First-principles data

| Crystal | Space group | Case | Theory | Remark | Result |
|---|---|---|---|---|---|
| Hf2Si | P-62m | - | PBEsol | - | bulk modulus 147 GPa |
| Sr<sub>4</sub>RhAg<sub>2</sub> | - | (110) slab, slab thickness of about 13 Å, indexed in the ordered cell, Sr atoms nearest the surface replaced with Na | LDA | - | density of states within about 0.2 eV of the Fermi level 0.606 states/eV per atom |
| Mn<sub>2</sub>Fe<sub>3</sub>Pd<sub>3</sub>Ni<sub>2</sub>(110) slab | P4mm | 5.7 Å thick film | PBEsol | not the ground state | mean distance to the nearest neighbour 2.493 Å; distance between the film's outermost nuclei 4.223 Å; shortest distance between two atoms 2.335 Å |
| ScPtAgZn | F-43m | (110) surface, 4.5 Å film | HSE06 | doubtful: it includes the strain energy of another functional's geometry | surface energy 1.09 J/m² |